Computed values

formula, case, theory, V-O internuclear distance across the new bond in the optimized product structure [Å]
α-cristobalite SiO2(101) with 4.9 single Si-OH groups per nm², "reaction O-VO(OiPr)2* + H2O + H2O → O-VO(OH)(OiPr)* + iPrOH + H2O (co-reactant's ligand exchange; following O-H* + VO(OiPr)3 → O-VO(OiPr)2* + iPrOH; the grafted V is bonded to one O of the surface), in-plane supercell area 1.63 nm²", r2SCAN+rVV10, 1.78